bare non-crystalline InGaZnO₄, surface In atom (bonded to 4 O, and to Cl of the adsorbate; 1.1 Å below the adsorbate-free surface's top heavy atom) beside intact adsorbed GaCl3, surface concentration Γ = 0.86 nm⁻²
functional: PBEsol ΔSCF on r2SCAN+rVV10 geometries
remark: its lab check passed, but had no case like this; one small patch, and a learned potential made the glass; partly dissociated, with a bond stretched by over 18%; its calibration, in a metal, may not carry over
In 3d5/2 XPS peak position on a binding-energy scale zeroed at the adsorbate-free surface's vacuum level and calibrated with one measured line: 450.32 eV

pristine ruthenium (0001) substrate, In atom (in ClIn; bonded to Cl, and to 3 Ru of the surface) of reacted InCl3 (split into ClIn (on Ru) and 2 × Cl (on Ru)), surface concentration Γ = 0.99 nm⁻²
functional: RPBE ΔSCF on r2SCAN+rVV10 geometries
remark: its lab check passed, but had no case like this; its calibration, in a metal, may not carry over; other products may be lower
In 3d5/2 core-level binding energy relative to E_F (calibrated against one experimental peak): 443.95 eV

gaseous indium trichloride (InCl3), In atom (bonded to 3 Cl), isolated, in vacuum
functional: PBEsol ΔSCF on r2SCAN+rVV10 geometries
remark: its lab check passed, but lacked some of these elements; its calibration, in a metal, may not carry over
E_B(In 3d5/2) (E_vac = 0, calibrated to one experimental line): 453.15 eV

pristine iridium (111) substrate, In atom (in C2H6In; bonded to 2 C, and to 3 Ir of the surface) of the adsorbed product of the step InMe3 → InMe2* + Me*, surface concentration Γ = 0.98 nm⁻²
functional: PBEsol ΔSCF on r2SCAN+rVV10 geometries
remark: its lab check passed, but had no case like this; its calibration, in a metal, may not carry over; the product may have lower forms
In 3d5/2 core-level binding energy relative to E_F (calibrated against one experimental peak): 443.44 eV

pristine rhodium (111) substrate, In atom (in ClIn; bonded to Cl, and to 3 Rh of the surface) of reacted InCl3 (split into ClIn (on Rh) and 2 × Cl (on Rh)), surface concentration Γ = 1.01 nm⁻²
functional: RPBE ΔSCF on r2SCAN+rVV10 geometries
remark: its lab check passed, but had no case like this; its calibration, in a metal, may not carry over; other products may be lower
In 3d5/2 core-level binding energy relative to E_F (calibrated against one experimental peak): 443.88 eV

gaseous triethylindium (InEt3), In atom (bonded to 3 C), isolated, in vacuum
functional: RPBE ΔSCF on r2SCAN+rVV10 geometries
remark: its lab check passed, but lacked some of these elements; its calibration, in a metal, may not carry over
E_B(In 3d5/2) (E_vac = 0, calibrated to one experimental line): 450.03 eV

α-cristobalite SiO₂ (101) with silanol number α_OH = 4.9 nm⁻² (single silanols), In atom (in C2H8HfInO3; bonded to 2 C and 2 O) of the adsorbed product of the step Hf-O-H* + InMe3 → Hf-O-InMe2* + CH4 (earlier: HfCl4 binds at O-H and loses Cl as HCl, then H2O replaces the grafted group's Cl with OH, releasing HCl (three times)), surface concentration Γ = 0.61 nm⁻²
functional: HSE06 ΔSCF on r2SCAN+rVV10 geometries
remark: its lab check passed, but had no case like this; its calibration, in a metal, may not carry over; the product may have lower forms
In 3d5/2 XPS peak position on a binding-energy scale zeroed at the adsorbate-free surface's vacuum level and calibrated with one measured line: 450.56 eV

Si(100)-(2×1):H with H–Si–Si–H dimers, In atom (in C2H6In; bonded to 2 C, and to Si of the surface) of the adsorbed product of the step Si-H* + InMe3 → Si-InMe2* + CH4, surface concentration Γ = 0.85 nm⁻²
functional: PBEsol ΔSCF on r2SCAN+rVV10 geometries
remark: its lab check passed, but had no case like this; its calibration, in a metal, may not carry over; the product may have lower forms
In 3d5/2 XPS peak position on a binding-energy scale zeroed at the adsorbate-free surface's vacuum level and calibrated with one measured line: 449.23 eV